Calculated properties

Bi2MgTe4 (R-3m) was studied in AMSET without the carriers' screening of phonons (r2SCAN's bands fitted to HSE06's, with spin-orbit coupling), where its AMSET-calculated hole mobility μh at 600 K equals 28 cm²/Vs, its maximum p-type power factor at 600 K from AMSET equals 6.4 μW/(cm K²), its AMSET thermopower at 600 K for 10¹⁹ cm⁻³ hole doping equals 251 μV/K, its p-type zT_max at 600 K for an assumed κ_lat equals 0.31, its hole drift mobility along the second-best axis at T = 600 K from AMSET equals 40 cm²/Vs and its Fröhlich scattering rate for holes in the pristine material at 600 K equals 133.1 per ps. C16H20B2N2 (P-1, No. 2) was studied in G0W0 with the Bethe-Salpeter equation (from r2SCAN), where its lowest direct excitonic transition energy from G₀W₀ and the Bethe–Salpeter equation equals 3.28 eV and its theoretical excitonic binding energy entering the optical bandgap equals 0.80 eV. Within r2SCANh, InAl2As3 (Cmc21, No. 36) is found to have a theoretical E_gap of 2.26 eV. Within HSE06, Cu2HfSe3 (C2/m, No. 12) is found to have a theoretical E_gap of 1.39 eV. Within r2SCAN+U, LiIrMo3O8 (P63mc, No. 186) is found to have a magnetic moment of 0.00 Bohr magnetons per atom. Within r2SCAN with independent particles and G0W0's gap, at 589 nm, Si3O6I (C2/m, No. 12) (gap: G0W0, wavelength: 589, thickness: 500) is found to have a sub-direct-gap refractive index n(589 nm) of 1.48 and a birefringence at 589 nm (if below the direct band gap) of 0.096. BaAg2GeS4 (I222, No. 23) was studied in r2SCAN, where its magnetic moment equals 0.00 Bohr magnetons per atom. Within r2SCAN, the (110) face of Ca2HgGe (Fm-3m, No. 225) is found to have a surface energy per unit area of 0.73 J m-2. Within HSE06+D3, GeSbSe2F (C2/m, No. 12) is found to have an ε∞ of 10.20, a lowest optical phonon frequency at Γ of -130 1/cm, a highest phonon frequency at Γ with the non-analytical term correction of 372 1/cm and an in-plane optical anisotropy Δn of 0.677. V5C2 (C2/c, No. 15) was studied in r2SCAN, where its bulk modulus equals 264 GPa. In experiments on HfO2 (monoclinic, P21/c), the formation enthalpy is -3.9547 eV/atom (298 K). Within r2SCAN, HfO2 (Pmn21, No. 31) is found to have an E_f of -3.76 eV/atom. As measured, AlSb (F-43m) has a thermal conductivity of 0.57 W/(cm K), or 57 W/(m K) (300 K, lattice part). AlSb (F-43m) (temperature: 300) was studied in r2SCAN+rVV10, where its maximum directional lattice thermal conductivity at 300 K from the Boltzmann transport equation with r2SCAN equals 56.25 W/(m K), its direction-averaged phonon thermal conductivity of the isotopically pure crystal at 300 K from the Boltzmann transport equation with r2SCAN equals 58.64 W/(m K), its relative weight of four-phonon processes in the scattering of heat-conducting phonons at 300 K (r2SCAN Boltzmann transport) equals 21.3 %, its thermal-conductivity-weighted median phonon mean free path at 300 K from r2SCAN BTE calculations equals 324.6 nm, its r2SCAN phonon thermal conductivity in the a direction at 300 K from Boltzmann transport theory equals 56.25 W/(m K) and its phonon thermal conductivity along b at 300 K from r²SCAN Boltzmann transport calculations equals 56.25 W/(m K). Within r2SCAN, Au3InO6 (C2/m, No. 12) (temperature: 300) is found to have a maximum directional lattice thermal conductivity at 300 K from the Boltzmann transport equation with r2SCAN of 6.97 W/(m K), a direction-averaged phonon thermal conductivity of the isotopically pure crystal at 300 K from the Boltzmann transport equation with r2SCAN of 5.09 W/(m K), a relative weight of four-phonon processes in the scattering of heat-conducting phonons at 300 K (r2SCAN Boltzmann transport) of 12.6 %, a thermal-conductivity-weighted median phonon mean free path at 300 K from r2SCAN BTE calculations of 19.2 nm, a r2SCAN phonon thermal conductivity in the a direction at 300 K from Boltzmann transport theory of 5.51 W/(m K) and a phonon thermal conductivity along b at 300 K from r²SCAN Boltzmann transport calculations of 6.28 W/(m K). Within PBEsol, the (11-21) surface of C40 NbSi2 (P6222) is found to have a surface energy per unit area of 2.21 J m-2. LiTiNbO5 (I4/m, No. 87) (without spin polarization) was studied in r2SCAN, where its volume per atom equals 12.2 Å^3/atom. The (211) face of Au2Zn3 (I4/mmm, No. 139) was studied in r2SCAN, where its surface energy per unit area equals 0.82 J m-2. TlYTe4 (P4/nmm, No. 129) was studied in r2SCAN+rVV10, where its volume per atom equals 32.7 Å^3/atom. Within HSE06, CaCuZnTa2N5 (Cc) (remark: without LO-TO splitting) is found to have a top zone-centre optical mode of 898 1/cm. Within r2SCAN, the (210) face of Nb6IrSi (Pm-3, No. 200) is found to have an electron work function of 4.10 eV. LaNb2B6 (Immm, No. 71) was studied in r2SCAN, where its room-temperature resistivity equals 24.3 uOhm cm. In3TaO6 (P312, No. 149) was studied in r2SCAN, where its magnetic moment equals 0.00 Bohr magnetons per atom. BaNbO2N (Pmc21, No. 26) was studied in r2SCAN, where its static relative permittivity equals 33.2. CaRh2Sb2 (P4/nmm, No. 129) was studied in r2SCAN, where its theoretical density equals 7.63 g cm⁻³, its cohesive energy per atom equals 4.35 eV/atom and its N(EF) equals 0.509 per eV per atom. LiZn2GeO3N (Pmn21, No. 31) was studied in G0W0 from r2SCAN, where its onset of fast impact ionization (II) by conduction electrons in one-shot GW equals 11.3 eV, its theoretical Eg (G0W0, as used in the ionization rates) equals 3.95 eV, its onset of fast hole impact ionization (II) in one-shot GW equals 14.0 eV and its G0W0 electron lifetime at 15 eV above the CBM equals 2.27 fs. Sr4TiTa3O12 (P4/mmm, No. 123) was studied in r2SCAN, where its volume per atom equals 12.9 Å^3/atom. HgP2 (Pna21, No. 33) was studied in r2SCAN+rVV10, where its volume per atom equals 22.7 Å^3/atom. Within r2SCAN, NaPd3Ge2 (P6/mmm) is found to have a shear modulus of 29 GPa and a Young's modulus E of 81 GPa. La4Al3 (P6/mmm, No. 191) was studied in r2SCAN, where its width of the spectral range with hyperbolic behavior equals 0.00 eV, its chroma in the L*a*b* color space equals 1, its lightness L* equals 87, its CIELAB red–green component equals -1, its b* value equals 1 and its lowest plasma energy ħω_p over all polarisations equals 3.08 eV. Within Boltzmann equation in r2SCAN+rVV10, NaCl-type MgSe is found to have a coherence fraction κC/(κP + κC) at 300 K from r2SCAN BTE calculations of 0.96 %, a lattice thermal conductivity anisotropy ratio κ_max/κ_min at 300 K (BTE, r2SCAN) of 1.00, a lowest principal lattice thermal conductivity at 300 K from the phonon Boltzmann equation with r2SCAN force constants of 12.15 W/(m K), a mean relative phonon linewidth at 300 K (BTE, r2SCAN) of 2.87 % and a direction-averaged lattice thermal conductivity κL at 300 K from dispersion-corrected r2SCAN of 12.2 W/(m K). Zn3Al2Ge3P8 (P-4, No. 81) (temperature: 300) was studied in Boltzmann equation in the hybrid HSE06, where its average lattice thermal conductivity at 300 K (HSE06) equals 28.7 W/(m K), its lowest principal lattice thermal conductivity (LTC) at 300 K from an HSE06 phonon BTE calculation equals 25.80 W/(m K), its ratio of κL along the most conductive direction to that along the least conductive at 300 K (Boltzmann transport, HSE06) equals 1.17 and its average phonon broadening relative to mode frequency at 300 K from the BTE with the HSE06 hybrid functional equals 0.59 %. Within r2SCAN, 2H-NbSe2 is found to have an average 400–700 nm optical absorption per particle volume for a small spherical nanoparticle in water of 7.6 μm² per μm³. Hg3MoO4 (P2/c) was studied in r2SCAN, where its ε∞ equals 6.02.